First-principles data

formula	system	method	remark	result
AlN(0001) with three NH2 and one NH3 per four surface Al atoms	reaction N-H* + MoO2Cl2 → N-MoO2Cl* + HCl, slab cell with a surface area of 1.00 nm²	r²SCAN+rVV10	other bonds change too; the polar slab has an unscreened field	product-state length of the newly formed Mo–N bond 1.80 angstrom
(0001) surface of β-Si3N4 with 6.0 OH and 6.0 NH groups per square nanometre	reaction MoF6 → MoF5* + F* (opening one of the surface's Si-N bonds), slab cell with a surface area of 1.50 nm²	r²SCAN+rVV10	other bonds change too; the slab has a lower form	product-state length of the newly formed Mo–N bond 1.98 angstrom; product-state length of the newly formed F–Si bond 1.61 angstrom